Computed values

According to LDA, SnCuO2 [P4mm, no. 99] has a formation energy of -1.01 eV per atom.
According to PBE+U, Li2Mn3AlO8 [P2/c, no. 13] has a formation energy of -2.34 eV per atom.
At the PBEsol level, Sr2HfTiO6 [Amm2] (remark: doubtful: it includes the strain energy of another functional's geometry) shows a formation energy of -3.34 eV per atom.
At the MS2 level, ZrCrN2 [P4/mmm, no. 123] shows a formation energy of -1.23 eV per atom.
At the SevenNet-l3i5+D3(BJ) (machine-learned potential) level, TaNbN2 [Imm2] shows a formation energy of -1.11 eV per atom.
At the PBEsol level, PbSn [P4/mmm, no. 123] shows a formation energy of 0.13 eV per atom.
At the AM05 level, MoCrB8 [C2/m, no. 12] (remark: doubtful: it includes the strain energy of another functional's geometry) shows a formation energy of -0.26 eV per atom.
At the SCAN level, ZrNbO4 [P21/m] (remark: doubtful: it includes the strain energy of another functional's geometry) shows a formation energy of -3.20 eV per atom.